DFT results

We ran HSE06@PBE on the MgBeO2(11-20) surface in P3m1 (4.5 Å film) and found that its calculated energy gap is 4.92 eV. When Pt4Bi5P3 in R3 is calculated with HSE06, the calculated energy gap is 0.00 eV. We ran r2SCAN on ordered Mg0.5Zn0.5S in P-4m2 and found that its calculated energy gap is 3.24 eV. We ran LDA (VWN) on Sr6PbSnO2 in P4/mmm and found that its calculated energy gap is 0.00 eV.